Calculated properties

formula  theory  remark  result
W_1 on Ru(0001)  transition-state theory on PBEsol with r2SCAN+rVV10's prefactor  the same calculation in r2SCAN+rVV10 missed its lab check on barriers  rate per path of hopping in the easiest direction (25 °C) 36 s⁻¹; rate per path of hopping in the easiest direction (100 °C) 5400 s⁻¹; rate per path of hopping in the easiest direction (250 °C) 1.6e+06 s⁻¹; rate per path of hopping in the easiest direction (400 °C) 3.9e+07 s⁻¹
single ruthenium adatom on Cu(111) whose surface layer is a quarter Al  transition-state theory on PBEsol with r2SCAN+rVV10's prefactor  not checked against measurements; functionals disagree on its spin; the added element's arrangement is assumed; only a scale, as the barrier is under 3 kT  rate per path of hopping in the easiest direction (400 °C) 1.5e+11 s⁻¹